First-principles data

Task: estimate the DFT (r2SCAN) result for cubic GaAgMgLa (F-43m).
Answer: unscreened plasma energy of the conduction electrons 4.81 eV, first (lowest) plasmon energy 11.74 eV, onset of interband transitions 0.33 eV, −ε′/ε″ (633 nm) 0.40, opaque-surface solar absorptance α_sol 40 % and T_vis of a 10 nm film 25 %